Computed values

Q: What does r²SCAN+D3(BJ) give for ICl3 (space group P-1) (remark: doubtful)?
A: The conduction-band effective mass is 0.61 mₑ.

Task: estimate the rev-vdW-DF2 result for rhombohedral CaZnAsI (space group R-3m) (+3.6% shear strain between [1-100] and [0001]).
Answer: conduction-band effective mass 0.12 mₑ

Q: What does DFT-PBEsol give for trigonal RbNaGeF₆ (space group P312)?
A: The conduction-band effective mass is 0.67 mₑ.

Task: estimate the TM result for cubic Na₂Se (space group Pn-3m) (on the lattice of Ag2Se).
Answer: conduction-band effective mass 0.26 mₑ

Q: What does DFT-r2SCAN give for CsMnBr3 (space group Pm-3m)?
A: The conduction-band effective mass is 0.80 mₑ.

Task: estimate the DFT-r2SCAN result for orthorhombic Li₂TaNbO₆ (space group Imm2).
Answer: conduction-band effective mass 0.58 mₑ

Task: estimate the DFT (LDA) result for rhombohedral RbAuF₆ (space group R-3m) (remark: doubtful).
Answer: conduction-band effective mass 3.15 mₑ

Task: estimate the DFT-PBEsol result for wakefieldite (YVO₄) (-2% biaxial strain in the (100) plane).
Answer: conduction-band effective mass 1.07 mₑ

Q: What does revTPSS give for cubic Sc₂Hg₃Sb₄ (space group P-43m) (+2.4% uniaxial strain along [110])?
A: The conduction-band effective mass is 0.42 mₑ.

Task: estimate the DFT-PBEsol result for tetragonal CsHI₂ (space group I4/mcm).
Answer: conduction-band effective mass 0.71 mₑ

Q: What does GLLB-SC give for hexagonal ZnSnSSe (space group P6₃mc) (+1% biaxial strain in the (0001) plane, other dimensions held) (remark: doubtful)?
A: The conduction-band effective mass is 0.47 mₑ.

Task: estimate the DFT-r2SCAN result for monoclinic Sb₇O₅F₁₁ (space group C2).
Answer: conduction-band effective mass 1.26 mₑ

Task: estimate the DFT-r2SCAN result for a freestanding sheet of PbFCl.
Answer: conduction-band effective mass 0.55 mₑ

Task: estimate the DFT-PBEsol result for tetragonal Na₂ZnSnSe₄ (space group I-42m) (remark: doubtful).
Answer: conduction-band effective mass 0.18 mₑ

Task: estimate the DFT-r2SCAN result for monoclinic ZrTi₂GeO₈ (space group Cm).
Answer: conduction-band effective mass 1.20 mₑ

Q: What does DFT (LDA) give for HHgOF (space group Pmn21)?
A: The conduction-band effective mass is 0.35 mₑ.

Task: estimate the DFT-PBEsol result for cubic NaAg₃HfTe₄ (space group P-43m) (+1.6% uniaxial strain along [001]).
Answer: conduction-band effective mass 0.55 mₑ

Task: estimate the r²SCAN+D3(BJ) result for NaCuBi2O2S2 (space group P-4m2) (remark: doubtful: two programs disagree under rev-vdW-DF2).
Answer: conduction-band effective mass 0.35 mₑ

Task: estimate the DFT (LDA) result for monoclinic C₈H₄P₂ (space group P2₁/c) (remark: doubtful).
Answer: conduction-band effective mass 1.50 mₑ

Task: estimate the mBJ result for rhombohedral NaAlS₂ (space group R-3m).
Answer: conduction-band effective mass 0.39 mₑ

Task: estimate the DFT-r2SCAN result for orthorhombic Nb₂O₅ (space group Pbam) (remark: doubtful).
Answer: conduction-band effective mass 0.77 mₑ
When Nb2O5 (α) is measured, the electron mass is 4 m_e (oxygen-deficient, n-type, Seebeck effect).

Q: What does DFT-PBEsol give for triclinic MgCdCoAs₂O₈ (space group P1) (+1.6% biaxial strain in the (001) plane, other dimensions held) (remark: doubtful)?
A: The conduction-band effective mass is 7.36 mₑ.

Task: estimate the DFT-HSE06 result for monoclinic CsAgAu₂Se₂ (space group C2/m).
Answer: conduction-band effective mass 0.39 mₑ

Q: What does r²SCAN+rVV10 give for 9R-ZnS?
A: The conduction-band effective mass is 0.19 mₑ.
Measurements on ZnS (phase not stated) find an electron mass of 0.28 m_e (at Γ).